According to r²SCAN+SOC, Na substituting for Nb in β-Nb2C (P-31m) (1 in 18) (remark: doubtful: it includes the strain energy of another functional's geometry) has a substitutional energy of 4.04 eV.